First-principles data

r²SCAN gives an O atom (bonded to 2 In, 1 Ga and 1 Zn; 3.24 Å from the defect) at an O vacancy (charge 0; the missing O was bonded to 2 In and 1 Ga; nearest metals In at 1.7 Å, In at 1.8 Å, Ga at 2.2 Å, Ga at 2.9 Å and In at 3.4 Å) in amorphous InGaZnO4 with a low mass density of 5.24 g cm⁻³ (remark: not checked against measurements; a learned potential made the glass; with the core hole its sign may differ) an initial-state oxygen 1s core-electron binding energy minus its mean value in the film without defects of -0.64 eV and an initial-state oxygen 1s core-electron binding energy minus that of the same atom without the defect of -0.39 eV.